Calculated properties

crystal  case  theory  remark  result
(110) face of molybdenum with a half monolayer of atomic oxygen adsorbed in threefold hollow positions (2×1 periodicity)  reaction HfCl4 → HfCl3* + Cl* at a full inhibitor layer of (dimethylamino)trimethylsilane (bound by SiMe3(NMe2) → SiC3H9* + C2H6N*; 1.1 per nm²), 1.82 nm² cell  optB88-vdW//r²SCAN+rVV10  not checked against measurements  final-state energy with products adsorbed, relative to reactants at infinite separation -1.24 eV
clean TiN(100) surface  reaction SiH3(NSi2H6) → SiH3* + NSi2H6* at a full inhibitor layer of aniline (bound by aniline → C6H6N* + ½ H2; 4.5 per nm²), less one molecule per cell,, 1.78 nm² cell  optB88-vdW//r²SCAN+rVV10  not checked against measurements  final-state energy with products adsorbed, relative to reactants at infinite separation -0.80 eV
amorphous Si₃N₄, surface groups: 4.3 NH₂/nm² + 4.3 NH/nm²  reaction NH2* + ethanedithiol → C2H5S2* + NH3 (ethanedithiol = 1,2-ethanedithiol), 1.16 nm² cell  optB88-vdW//r²SCAN+rVV10  not checked against measurements; its edge-sharing tetrahedra may be unusually reactive; one patch of a glass that a learned potential made; the slab has a lower form  final-state energy with products adsorbed, relative to reactants at infinite separation -0.83 eV; ΔE_des (gaseous product) 0.54 eV
amorphous HfO₂ film surface with an areal OH density of 6.7/nm²  reaction O-H* + HfCl4 → O-HfCl3* + HCl at a full inhibitor layer of imidazole (bound by imidazole + OH* → C3H3N2* + H2O; 3.3 per nm²), 1.19 nm² cell  r²SCAN+rVV10  not checked against measurements; one patch of a glass that a learned potential made  final-state energy with products adsorbed, relative to reactants at infinite separation -1.25 eV
bare tungsten(110)  reaction MoCl5 → MoCl4* + Cl* at a full inhibitor layer of phenylphosphonic acid (bound by PhPO3H2 → PC6H6O3* + ½ H2; 2.0 per nm²), less one molecule per cell,, 1.48 nm² cell  r²SCAN+rVV10  not checked against measurements; other bonds change too  final-state energy with products adsorbed, relative to reactants at infinite separation -6.99 eV
amorphous MoO3 with 4.1 OH per nm² (a model of molybdenum's native oxide)  reaction O-H* + MoO2Cl2 → O-MoO2Cl* + HCl at a full inhibitor layer of pyridine (bound by pyridine → C5H4N* + H*; 2.0 per nm²), 1.46 nm² cell  r²SCAN+rVV10  not checked against measurements; a structure isn't fully relaxed; one patch of a glass that a learned potential made  reaction energy from the separated reactants to the separated products -0.39 eV
bare ruthenium(0001)  reaction Ru(tmm)(CO)3 → C7H5O3Ru* + H* (by C-H scission; Ru(tmm)(CO)3 = tricarbonyl(trimethylenemethane)ruthenium) at a full inhibitor layer of FC6H4NH2 (bound by FC6H4NH2 → C6H5NF* + ½ H2; 2.5 per nm²), 1.57 nm² cell  r²SCAN+rVV10  not checked against measurements  final-state energy with products adsorbed, relative to reactants at infinite separation 0.13 eV
bare cobalt(0001)  reaction Ru(tmm)(CO)3 → Ru(tmm)(CO)3* (between the inhibitors; Ru(tmm)(CO)3 = tricarbonyl(trimethylenemethane)ruthenium) at a full inhibitor layer of trimethoxy(propyl)silane (bound by Si(nPr)(OMe)3 → SiC6H15O3* + ½ H2; 1.4 per nm²), 1.47 nm² cell  optB88-vdW//r²SCAN+rVV10  not checked against measurements  final-state energy with products adsorbed, relative to reactants at infinite separation -2.12 eV